DFT (r2SCAN) run on trigonal Cu3In3Pb2Sn (P3m1) finished: formation enthalpy = 0.03 eV per atom
DFT (r2SCAN) run on ScCo2Si (Fm-3m) finished: net magnetic moment μ = 0.00 μB/atom
DFT (r2SCAN) run on cubic Sr6SnO8 (Fm-3m), (1 1 1) surface finished: surface energy γ = 1.26 J/m2
r2SCAN+rVV10 run on hexagonal BaScSi3 (P6/mmm), (11-20) surface finished: surface energy γ = 0.78 J/m2
hybrid DFT (HSE06) run on LiCr2Mo3O12 (P-1) finished: cell volume per atom = 14.4 Å³ per atom
r2SCAN+rVV10 run on rhombohedral ordered CaTe0.8S0.2 (R-3m), neutral sulfur monovacancy, S-rich finished: defect formation energy = 5.30 eV
r2SCAN+rVV10 run on triclinic ordered Ga0.5Al0.5Te (P-1) finished: mass density = 4.71 g cm⁻³, energy above the convex hull of competing phases = -5 meV atom⁻¹, cohesive energy E_c = 3.39 eV per atom
DFT (r2SCAN) run on tetragonal Sc8RuPd5CuHg (P4/nmm) finished: maximum local magnetic moment = 0.41 μ_B, magnetization = 0.03 T, absolute spin polarisation at the Fermi level = 4 %, energetic preference for ferromagnetism over the lowest-lying alternative ordering = 8.4 meV per magnetic atom
r2SCAN+rVV10 run on TlTaF8 (C2/c) finished: cell volume per atom = 14.7 Å³ per atom
DFT (r2SCAN) run on monoclinic TaSbO4F2 (C2/m) finished: Wulff-averaged surface energy = 0.47 J/m2, area fraction of the dominant facet family in the Wulff shape = 51 %, flatness of the crystal's equilibrium form = 1.07, elongation of the equilibrium crystal shape = 3.45, Wulff crystal sphericity = 0.75, ΔE_f (5 nm particle) = -2.411 eV per atom
r2SCAN+rVV10 run on Pt4Te7 (P3m1) finished: B_0 = 42 GPa
r2SCAN+rVV10 run on monoclinic CdZn2Sn3N6 (P21) finished: net magnetic moment μ = 0.00 μB/atom